Computed values

- PbFCl-type BiOBr, 2D sheet, 3-layer: PBEsol+D3(BJ) electron affinity 4.93 eV
- UPb2TeO8 (P21/c), (001) face, t_film = 7.9 Å: r²SCAN+rVV10 electron affinity 4.14 eV
- SnGe5 (P21/m): r²SCAN volume 24.8 Å³/atom
- BaGa4 (I4/mmm), (100) face, t_film = 9.1 Å: HSE (remark: doubtful: it includes the strain energy of another functional's geometry) surface energy 0.74 J/m2
- Ti4CrGa3 (I4/mmm), (100) face, t_film = 4.3 Å: GGA-PBEsol theoretical band gap 0.00 eV
- In2Ga6P7As (Cm), neutral vacancy on the gallium sublattice (site 2 of 4), 32-atom cell, chemical potentials of the pure elements: GGA-PBEsol formation energy 3.58 eV
- CrMo2WPt4Pd4 (Pmm2): MACE-MPA-0 (machine-learned potential) bulk modulus 232 GPa
- WRh2 (Fmmm): r²SCAN lattice constant a 3.896 Å, lattice constant b 3.897 Å, lattice constant c 11.40 Å, density 14.95 g/cm³, mean distance to the nearest neighbour 2.685 Å, mean distance from W to its 12 nearest neighbours 2.709 Å
- La2PtAs2 (P63/mmc), (10-10) face, t_film = 7.5 Å: PET-OMat-S (machine-learned potential) surface energy 1.14 J/m2
- Ru2RhNi2Al5 (P4mm), (110) face, t_film = 8.4 Å: HSE density of states within about 0.2 eV of the Fermi level 0.291 states/eV per atom
- YNi6Ge6 (P6/mmm), (10-11) face, t_film = 11.5 Å: DFT-LDA (remark: doubtful: it includes the strain energy of another functional's geometry) surface energy 1.58 J/m2
- cubic Rb3Bi (Fm-3m), (110) surface, 15.8 Å film: HISS+SOC theoretical band gap 0.00 eV